First-principles data

MgGa2Se2S2 (space group R-3m, rhombohedral) / r²SCAN+rVV10 / number of electrons in occupied 4s states per Ga atom: 1.0 / Ga 4s-band center vs. VBM (occupied states): -7.32 eV / number of electrons in occupied 4p states per Ga atom: 1.7 / number of electrons in occupied 4p states per Se atom: 4.4 / Se 4p-band center vs. VBM (occupied states): -2.76 eV / number of electrons in occupied 3p states per S atom: 5.1
FePt15Zn4 (space group P4/mmm, tetragonal) / r2SCAN / number of electrons in occupied 3d states per Fe atom: 6.4 / centroid of the occupied Fe 3d PDOS (EF = 0): -4.12 eV / number of electrons in occupied 5d states per Pt atom: 9.0 / centroid of the occupied Pt 5d PDOS (EF = 0): -3.42 eV / number of electrons in occupied 3d states per Zn atom: 10 / centroid of the occupied Zn 3d PDOS (EF = 0): -7.14 eV
Zr3Ni2RhZn3 (space group P-62m, hexagonal) / r2SCAN / number of electrons in occupied 3d states per Zn atom: 9.9 / centroid of the occupied Zn 3d PDOS (EF = 0): -7.28 eV
In3AsS2 (space group Immm, orthorhombic) / r2SCAN / number of electrons in occupied 5s states per In atom: 1.3 / centroid of the occupied In 5s PDOS (EF = 0): -5.09 eV / number of electrons in occupied 5p states per In atom: 1.4 / number of electrons in occupied 4s states per As atom: 1.6 / centroid of the occupied As 4s PDOS (EF = 0): -11.08 eV / number of electrons in occupied 4p states per As atom: 3.7
AlSnTaO6 (space group P-31c) / r2SCAN / number of electrons in occupied 3p states per Al atom: 0.6 / Al 3p-band center vs. VBM (occupied states): -3.89 eV / number of electrons in occupied 5s states per Sn atom: 0.6 / Sn 5s-band center vs. VBM (occupied states): -6.82 eV / number of electrons in occupied 5p states per Sn atom: 0.9 / Sn 5p-band center vs. VBM (occupied states): -4.31 eV
Ac2Au4ZnSi3 (space group P-4m2, tetragonal) / r2SCAN / number of electrons in occupied 3d states per Zn atom: 10 / centroid of the occupied Zn 3d PDOS (EF = 0): -7.63 eV / number of electrons in occupied 3p states per Si atom: 3.1 / centroid of the occupied Si 3p PDOS (EF = 0): -3.48 eV
BaMg6Au4 (space group P-6m2, hexagonal) / r2SCAN / number of electrons in occupied 5p states per Ba atom: 6.0 / centroid of the occupied Ba 5p PDOS (EF = 0): -13.78 eV / number of electrons in occupied 5d states per Au atom: 9.8 / centroid of the occupied Au 5d PDOS (EF = 0): -4.99 eV
Ba3Mn3N5 (space group P-1, triclinic) / r2SCAN / number of electrons in occupied 5p states per Ba atom: 5.9 / Ba 5p-band center vs. VBM (occupied states): -13.48 eV / number of electrons in occupied 3d states per Mn atom: 5.3 / Mn 3d-band center vs. VBM (occupied states): -2.97 eV / number of electrons in occupied 2p states per N atom: 4.3 / N 2p-band center vs. VBM (occupied states): -3.78 eV